H-passivated Si(111) (one H per top-layer Si) after substitution of Br for H at 7.8 nm⁻², recoil ejection of Br from the surface, 4.803 eV Br recoil perpendicular to and away from the surface, outermost site, 1 Br–Si surface bond, cell area 1.15 nm², 0 K, one run
functional: r²SCAN molecular dynamics
peak retarding force on the recoiling bromine atom: 2.36 eV/Å
Br height change z − z_0 at the peak restoring force: 0.62 Å
angle between the flight direction and the surface normal as the Br comes clear: 0 degrees
lateral kinetic energy of the Br atom as it clears the surface: 0.00 eV
kinetic energy of the substrate when Br clears the surface: 0.48 eV
largest displacement of any substrate atom when the bromine atom breaks free of the surface: 0.58 Å